## tetragonal AgZn2InTe4 (I-42m), neutral zinc vacancy (V_Zn), Zn-rich
r2SCAN results
E_form: 2.18 eV

## monoclinic Cs3NaAu3 (C2/m), neutral sodium vacancy (V_Na), Na-rich
r2SCAN results
E_form: 0.34 eV

## monoclinic CsLu3Cu2Te6 (C2/m), neutral copper vacancy (V_Cu), Cu-rich
r²SCAN+rVV10 results
E_form: 0.09 eV

## rhombohedral CaCu3S3 (R-3), neutral copper vacancy (V_Cu), Cu-rich
r2SCAN results
E_form: 0.93 eV

## SiF4 (I-43m), neutral Si vacancy, Si-rich
r²SCAN+rVV10 results
E_form: 17.15 eV

## 6H-Ba3SmIr2O9, neutral oxygen vacancy (V_O), O-rich
r2SCAN results
E_form: 3.23 eV

## orthorhombic PbPdO2 (Imma), neutral oxygen vacancy (V_O), O-rich
r2SCAN results
E_form: 2.90 eV

## ThTaN3 (Pnma), neutral N vacancy, N-rich
r2SCAN results
E_form: 2.85 eV

## cubic Sc4Rh7Ge6 (Im-3m), neutral rhodium vacancy (V_Rh), Rh-rich
r2SCAN results
E_form: 2.20 eV

## tetragonal CuPdS2 (P4_2/mmc), neutral copper vacancy (V_Cu), Cu-rich
r2SCAN results
E_form: 1.78 eV

## rhombohedral PbGeO3 (R-3), neutral oxygen vacancy (V_O), O-rich
r2SCAN results
E_form: 3.40 eV

## cubic Mg3ZnSe4 (P-43m), neutral selenium vacancy (V_Se), Se-rich
r2SCAN results
E_form: 4.36 eV

## 2H-YCuO2, neutral oxygen vacancy (V_O), O-rich
r2SCAN results
E_form: 5.60 eV

## tetragonal FeCoNi3 (P4/mmm), neutral nickel vacancy (V_Ni), Ni-rich
r2SCAN results
E_form: 1.57 eV

## tetragonal Mg2CdZnTe4 (I-42m), neutral cadmium vacancy (V_Cd), Cd-rich
r²SCAN+rVV10 results
E_form: 3.28 eV

## orthorhombic LiAuS (Fddd), neutral sulfur vacancy (V_S), S-rich
r2SCAN results
E_form: 2.19 eV

## orthorhombic Ca3AlSb3 (Pnma), neutral aluminum vacancy (V_Al), Al-rich
r²SCAN+rVV10 results
E_form: 1.93 eV

## CaAl2Si6O16 (P1), neutral O vacancy, O-rich
r2SCAN results
E_form: 5.50 eV

## hexagonal Zn2Co3O8 (P6_3mc), neutral oxygen vacancy (V_O), O-rich
r2SCAN results
E_form: 2.33 eV

## Ba2NiWO6 (Fm-3m), neutral O vacancy, O-rich
r2SCAN results
E_form: 5.53 eV

## Sr2Au6Ga3 (R-3c), neutral Ga vacancy, Ga-rich
r2SCAN results
E_form: 1.19 eV

## tetragonal Ag2CdSiSe4 (I-42m), neutral selenium vacancy (V_Se), Se-rich
r²SCAN+rVV10 results
E_form: 2.06 eV

## monoclinic LaVO4, neutral oxygen vacancy (Vac_O), O-rich
r2SCAN results
E_form: 4.99 eV

## parakeldyshite (Na2ZrSi2O7), neutral oxygen vacancy (V_O), O-rich
r2SCAN results
E_form: 5.89 eV